First-principles data

| compound | system | functional | remark | q_stable (E_F = E_VBM of bixbyite In2O3) [e] | stable charge state with the Fermi level at the conduction band minimum of bixbyite In2O3 [e] |
|---|---|---|---|---|---|
| H-decorated C_O defect in the near-interface region of a-Al2O3 on bixbyite In2O3(001) | in bixbyite In2O3, 6.2 Å from interface 1 | hybrid DFT (HSE06) | one site in one model; shallow levels aren't counted; the passivant doesn't stay bonded at the defect; includes a wider rearrangement of the stack; its depth differs with its charge | 7 | -1 |